First-principles data

1. PS5W in C2/c: MACE-MPA-0 (machine-learned potential) volume 21.5 Å³ per atom